DFT results

* pristine ruthenium (0001) substrate, surface Ru atom (bonded to 9 Ru, and to S of the adsorbate; level with the adsorbate-free surface's top heavy atom; one of 2 alike) beside reacted SOCl2 (split into OS (on Ru) and 2 × Cl (on Ru)), coverage 0.99 × 10¹⁴ cm⁻²: PBEsol ΔSCF on r2SCAN+rVV10 geometries (remark: other products may be lower) Ru 3d5/2 core-level binding energy (CLBE, Fermi-level reference, aligned to one measured peak) 279.66 eV, Ru 3d5/2 relative binding energy (substrate line set to zero) -0.33 eV
* bare RuAl(110) surface, surface Ru atom (bonded to 6 Al and 4 Ru, and to C and Co of the adsorbate; 0.2 Å above the adsorbate-free surface's top heavy atom; one of 2 alike) beside reacted dicobalt hexacarbonyl tert-butylacetylene (split into C10H9Co2O4 (on Al and Ru), 2 × CO (on Ru) and H (on Ru)), coverage 1.00 × 10¹⁴ cm⁻²: r2SCAN ΔSCF on r2SCAN+rVV10 geometries (remark: its lab check passed, but had no case like this; its calibration, in a metal, may not carry over; other products may be lower) Ru 3d5/2 core-level binding energy (CLBE, Fermi-level reference, aligned to one measured peak) 279.42 eV